We ran r2SCAN+SOC on a neutral Mg interstitial in SrMg8Zn4 [C2/m] (26-atom cell, from the pure elements) (remark: doubtful: it includes the strain energy of another functional's geometry) and found that its E$_{form}$ is 1.40 eV.